{"compound": "Ag2In", "space_group": "Pmm2", "method": "PBE", "DOS within ~0.4 eV of EF [states/eV per atom]": 0.301}
{"compound": "SiGe5Sb8", "space_group": "Pm", "method": "PBE", "DOS within ~0.4 eV of EF [states/eV per atom]": 0.306}